Computed values

Crystal; Symmetry; Case; Functional; Remark; Result
gas-phase release of a singly charged chlorine cation from ZnCl(NSi2H6)⁺ to form Zn(NSi2H6); -; -; ωB97M-V//ωB97X-D3(BJ); not checked against measurements; dissociation energy at 0 K 8.36 eV
Si2CN4; Aea2; Al_i center, μ_Al − μ_Al(elemental) = -3.26 eV; r2SCAN with HSE06 band edges; "a lower state may be missing; the host itself is unstable; the chemical potentials are unsure; not checked against measurements"; "formation energy with Fermi level at valence band top (charge +1) 2.77 eV; formation energy with Fermi level at valence band top (charge 0) 5.31 eV; formation energy with Fermi level at valence band top (charge -1) 8.68 eV; formation energy with Fermi level at valence band top (charge -2) 13.58 eV; formation energy with Fermi level in mid gap 5.31 eV"